First-principles data

compound & case & method & remark & initial-state O 1s core-level binding energy shift relative to the O average in the defect-free film [eV] & initial-state oxygen 1s core-electron binding energy minus that of the same atom without the defect [eV] \\
\hline
amorphous InGaZnO4 of low density (5.24 g/cm³) & O atom (bonded to 1 In and 3 Zn; 3.32 Å from the defect) at interstitial H (charge -1; as H on metal; nearest metals Zn at 1.8 Å, In at 1.9 Å, In at 2.8 Å, Ga at 2.8 Å and In at 3.1 Å) & r²SCAN & not checked against measurements; a learned potential made the glass; usually not the lowest form at this charge; without the cell's charged background, about 0.2 eV higher per unit of positive charge; with the core hole its sign may differ & -0.10 & 0.13 \\